Calculated properties

compound  system  functional  remark  IR intensity per cell with the field normal to the surface [km/mol]
α-cristobalite SiO2(101) with 4.9 single silanols per nm²  band of the O-H stretch of weakly hydrogen-bonded OH bonded to Si (the higher in wavenumber of 2 such; 2 modes per cell) at the reacting site before the step O-HfCl3* + glycol → O-HfCl2(OCH2CH2OH)* + HCl (earlier: HfCl4 binds at O-H and loses Cl as HCl), 1.6 nm² cell  rev-vdW-DF2  not checked against measurements  77